formula	space group	theory	result
PdGe	P63/mmc, hexagonal	DFT-r2SCAN	maximum ρλ over the transport axes 9.16 ×10⁻¹⁶ Ω m²
Al4Pd2La3	C2/m, monoclinic	DFT-r2SCAN	maximum ρλ over the transport axes 23.8 ×10⁻¹⁶ Ω m²
BiSn2La4	I-42d, tetragonal	DFT-r2SCAN	maximum ρλ over the transport axes 53.1 ×10⁻¹⁶ Ω m²; spin polarization of the current 63 %
PtNiTi2	Pmmn, orthorhombic	DFT-r2SCAN	maximum ρλ over the transport axes 45.8 ×10⁻¹⁶ Ω m²
AgLa3N	Cmcm, orthorhombic	r2SCAN+rVV10	maximum ρλ over the transport axes 27.3 ×10⁻¹⁶ Ω m²
PtBaAs2	Cm, monoclinic	r2SCAN+rVV10	maximum ρλ over the transport axes 361 ×10⁻¹⁶ Ω m²
ZnNiCa	C2/m, monoclinic	DFT-r2SCAN	maximum ρλ over the transport axes 28.6 ×10⁻¹⁶ Ω m²
In5Au3Y2	Cmc21, orthorhombic	DFT-r2SCAN	maximum ρλ over the transport axes 67.5 ×10⁻¹⁶ Ω m²
Y3Rh8Bi	R3m	DFT-r2SCAN	maximum ρλ over the transport axes 21.0 ×10⁻¹⁶ Ω m²
Ni3SnS4	C2	DFT-r2SCAN	maximum ρλ over the transport axes 512 ×10⁻¹⁶ Ω m²
Pd2RuSc3Ge3	Amm2, orthorhombic	DFT-r2SCAN	maximum ρλ over the transport axes 51.4 ×10⁻¹⁶ Ω m²
Au5Mg3	Cmmm, orthorhombic	DFT-r2SCAN	maximum ρλ over the transport axes 12.6 ×10⁻¹⁶ Ω m²
AlFe2YC	Cmcm, orthorhombic	DFT-r2SCAN	maximum ρλ over the transport axes 70.9 ×10⁻¹⁶ Ω m²
Rh3Mg2Ce	P-3m1, trigonal	DFT-r2SCAN	maximum ρλ over the transport axes 19.0 ×10⁻¹⁶ Ω m²
Zn3Ir2Ba	Cmcm, orthorhombic	DFT-r2SCAN	maximum ρλ over the transport axes 50.3 ×10⁻¹⁶ Ω m²
ZnRu3Hf4	Pmmm, orthorhombic	DFT-r2SCAN	maximum ρλ over the transport axes 36.5 ×10⁻¹⁶ Ω m²
RhPtGa	Pnma	DFT-r2SCAN	maximum ρλ over the transport axes 24.4 ×10⁻¹⁶ Ω m²; spin polarization of the current 19 %
Co3Y	R-3m, rhombohedral	DFT-r2SCAN	maximum ρλ over the transport axes 17.7 ×10⁻¹⁶ Ω m²; spin polarization of the current 55 %
Ga4Zn3CuY2	P-4m2, tetragonal	DFT-r2SCAN	maximum ρλ over the transport axes 17.1 ×10⁻¹⁶ Ω m²
HgBaLiF6	P312, trigonal	DFT-r2SCAN	maximum ρλ over the transport axes 166 ×10⁻¹⁶ Ω m²; spin polarization of the current -100 %
In4Ni2La3	C2/m, monoclinic	DFT-r2SCAN	maximum ρλ over the transport axes 62.6 ×10⁻¹⁶ Ω m²
SnPd2As	P21/c, monoclinic	DFT-r2SCAN	maximum ρλ over the transport axes 17.8 ×10⁻¹⁶ Ω m²
Cu2BaSb2	I4/mmm, tetragonal	DFT-r2SCAN	maximum ρλ over the transport axes 38.2 ×10⁻¹⁶ Ω m²
IrRhYGe2	I-4m2, tetragonal	DFT-r2SCAN	maximum ρλ over the transport axes 22.8 ×10⁻¹⁶ Ω m²